| Crystal | Symmetry | Theory | Formation energy [eV per atom] |
|---|---|---|---|
| Be7HgSe6Te2 | Amm2 | PBEsol | -0.58 |